DFT results

| compound | symmetry | method | average Bader charge of Zr [e] | average Bader charge of Pt [e] | average Bader charge of Ag [e] |
|---|---|---|---|---|---|
| Zr2Pt2Ag | P4/mbm | r2SCAN | 1.80 | -1.64 | -0.33 |